1. SrSn6 (space group R-3m): r²SCAN with spin-orbit coupling E_inv (r2SCAN, negative for inverted bands) -0.01 eV
2. La2PtBiSb (space group R3m): r²SCAN with spin-orbit coupling E_inv (r2SCAN, negative for inverted bands) -0.21 eV
3. KNaHgGe (space group P21/m): r²SCAN with spin-orbit coupling E_inv (r2SCAN, negative for inverted bands) 0.23 eV
4. NaCdBi (space group Pnma): r²SCAN with spin-orbit coupling E_inv (r2SCAN, negative for inverted bands) -0.95 eV
5. Hg2PoTe (space group Pbam): r²SCAN with spin-orbit coupling E_inv (r2SCAN, negative for inverted bands) 0.20 eV
6. GaSbSe (space group P3m1): r²SCAN with spin-orbit coupling E_inv (r2SCAN, negative for inverted bands) -0.05 eV
7. BaSr3Ag4Bi4 (space group C2/m): r²SCAN with spin-orbit coupling E_inv (r2SCAN, negative for inverted bands) -0.46 eV
8. Bi2PoTe2 (space group C2/m): r²SCAN with spin-orbit coupling E_inv (r2SCAN, negative for inverted bands) -0.87 eV
9. CaSn8 (space group R-3m): r²SCAN with spin-orbit coupling E_inv (r2SCAN, negative for inverted bands) -0.05 eV
10. NaLaAu2As2 (space group Pnnm): r²SCAN with spin-orbit coupling E_inv (r2SCAN, negative for inverted bands) -0.47 eV
11. SrGe4 (space group R-3m): r²SCAN with spin-orbit coupling E_inv (r2SCAN, negative for inverted bands) -0.23 eV
12. BaPbSn (space group P21/m): r²SCAN with spin-orbit coupling E_inv (r2SCAN, negative for inverted bands) -2.01 eV
13. CdAs (space group Pbca): r²SCAN with spin-orbit coupling E_inv (r2SCAN, negative for inverted bands) 1.98 eV
14. SrCaAu2As2 (space group Pnnm): r²SCAN with spin-orbit coupling E_inv (r2SCAN, negative for inverted bands) -0.84 eV
15. Mg3W7N12 (space group P-31m): r²SCAN with spin-orbit coupling E_inv (r2SCAN, negative for inverted bands) -0.17 eV